individual Sc atom on substrate-free graphene with an isolated C monovacancy by RPBE on r²SCAN+rVV10 geometries (remark: the same calculation in r2SCAN+rVV10 missed its lab check) → adsorption energy at the most stable site, relative to the isolated atom (positive = bound) 5.89 eV, energy at the penetration transition state, referenced to the free atom -1.64 eV, energy of the lowest-energy site referenced to the adatom on the pristine sheet -5.03 eV, energy of the penetration transition state referenced to the adatom on the pristine sheet -0.78 eV
W single atom on suspended monolayer h-BN containing a four-atom vacancy cluster (B + 3 nearest neighbours) by rev-vdW-DF2 on r²SCAN+rVV10 geometries (remark: the same calculation in r2SCAN+rVV10 missed its lab check) → adsorption energy at the most stable site, relative to the isolated atom (positive = bound) 3.52 eV, energy of the lowest-energy site referenced to the adatom on the pristine sheet -3.17 eV
one Hf atom on free-standing monolayer 1H-WS2 with O in place of one S of the upper face by r²SCAN+rVV10 (remark: this method missed its lab check; a lower state that displaces an atom of the sheet isn't counted) → adsorption energy at the most stable site, relative to the isolated atom (positive = bound) 3.69 eV, energy change on moving one Hf atom from the bulk to its most stable site 2.99 eV, energy of the lowest-energy site referenced to the adatom on the pristine sheet -1.52 eV
one Li atom on free-standing graphene with a single C vacancy under 2% biaxial tensile strain by RPBE on r²SCAN+rVV10 geometries (remark: the same calculation in r2SCAN+rVV10 missed its lab check) → adsorption energy at the most stable site, relative to the isolated atom (positive = bound) 2.65 eV, energy at the penetration transition state, referenced to the free atom -0.21 eV
one Ga atom on free-standing monolayer h-BN with a six-atom hole (one ring) by rev-vdW-DF2 on r²SCAN+rVV10 geometries (remark: the same calculation in r2SCAN+rVV10 missed its lab check) → adsorption energy at the most stable site, relative to the isolated atom (positive = bound) 4.31 eV, energy of the lowest-energy site referenced to the adatom on the pristine sheet -4.00 eV
Nb on free-standing 1L h-BN with a V_B whose 3 under-coordinated rim atoms are replaced by O by RPBE on r²SCAN+rVV10 geometries (remark: the same calculation in r2SCAN+rVV10 missed its lab check) → adsorption energy at the most stable site, relative to the isolated atom (positive = bound) 1.09 eV, energy at the penetration transition state, referenced to the free atom 0.63 eV, energy of the lowest-energy site referenced to the adatom on the pristine sheet -0.63 eV, energy of the penetration transition state referenced to the adatom on the pristine sheet 1.10 eV
lone Ag adatom on a suspended 1H-MoS2 sheet, one layer thick, with a 21.8° tilt boundary of pentagons and heptagons with S-S bonds by rev-vdW-DF2 on r²SCAN+rVV10 geometries (remark: the same calculation in r2SCAN+rVV10 missed its lab check) → adsorption energy at the most stable site, relative to the isolated atom (positive = bound) 1.14 eV, energy of the lowest-energy site referenced to the adatom on the pristine sheet -0.43 eV
one Pb atom on a substrate-free 1H-MoSe2 single layer with an isolated Se vacancy in the upper atomic plane of Se by r²SCAN+rVV10 (remark: this method missed its lab check) → adsorption energy at the most stable site, relative to the isolated atom (positive = bound) 3.43 eV, energy at the penetration transition state, referenced to the free atom 3.12 eV, energy change on moving one Pb atom from the bulk to its most stable site -0.33 eV, relative energy of the pass-through transition state (zero: Pb atom in its bulk) 6.22 eV
single W atom on freestanding pristine monolayer 1H-MoTe2 by rev-vdW-DF2 on r²SCAN+rVV10 geometries (remark: the same calculation in r2SCAN+rVV10 missed its lab check) → adsorption energy at the most stable site, relative to the isolated atom (positive = bound) 6.06 eV, energy at the penetration transition state, referenced to the free atom -1.64 eV
K single atom + V_Se(top) + V_Se(bottom), same column, in free-standing 1H-MoSe2 monolayer by r²SCAN+rVV10 (remark: this method missed its lab check) → adsorption energy at the most stable site, relative to the isolated atom (positive = bound) 2.70 eV, energy change on moving one K atom from the bulk to its most stable site -1.78 eV, energy of the lowest-energy site referenced to the adatom on the pristine sheet -1.09 eV
cubic Cu (copper) (#225), Si_Cu + N_i defect complex, supercell, N_sites = 108 by DFT-r2SCAN (remark: not checked against measurements) → binding energy Eb in the most energetically favorable arrangement identified (positive values indicate attraction) 0.421 eV
tetragonal CuAl2 (copper dialuminide) (#140), C_i-O_i defect pair, θ-phase supercell with 96 sites, d(C–O) = 4.82 Å, no host neighbors in common, C–Al CN = 4, O–Al CN = 4 by DFT-r2SCAN (remark: not checked against measurements; may not be converged with the k-mesh) → E_bind (> 0 attractive, < 0 repulsive) -0.016 eV
one Fe atom on free-standing monolayer 1T-SnS2 with one S vacancy in the upper face by RPBE on r²SCAN+rVV10 geometries (remark: the same calculation in r2SCAN+rVV10 missed its lab check) → adsorption energy at the most stable site, relative to the isolated atom (positive = bound) 4.31 eV, energy at the penetration transition state, referenced to the free atom -2.41 eV, energy of the lowest-energy site referenced to the adatom on the pristine sheet -1.16 eV, energy of the penetration transition state referenced to the adatom on the pristine sheet 0.73 eV
one In atom on free-standing monolayer 1H-MoTe2 with O in place of one Te of the upper face by rev-vdW-DF2 on r²SCAN+rVV10 geometries (remark: the same calculation in r2SCAN+rVV10 missed its lab check) → adsorption energy at the most stable site, relative to the isolated atom (positive = bound) 1.83 eV, energy at the penetration transition state, referenced to the free atom 1.69 eV, energy of the lowest-energy site referenced to the adatom on the pristine sheet -0.68 eV, energy of the penetration transition state referenced to the adatom on the pristine sheet 2.84 eV
Cr adatom on a free-standing 1H-MoS2 monolayer with a nearest-neighbour S divacancy in the top layer by HSE06+rVV10 on r²SCAN+rVV10 geometries (remark: the same calculation in r2SCAN+rVV10 missed its lab check) → adsorption energy at the most stable site, relative to the isolated atom (positive = bound) 2.95 eV, energy at the penetration transition state, referenced to the free atom 0.73 eV, energy of the lowest-energy site referenced to the adatom on the pristine sheet -1.74 eV, energy of the penetration transition state referenced to the adatom on the pristine sheet 1.95 eV
individual Re atom on a free-standing graphene membrane with one C vacancy, its 3 undercoordinated neighbours replaced by N by RPBE on r²SCAN+rVV10 geometries (remark: the same calculation in r2SCAN+rVV10 missed its lab check; a second code binds it more weakly; a lower state that displaces an atom of the sheet isn't counted) → adsorption energy at the most stable site, relative to the isolated atom (positive = bound) 3.60 eV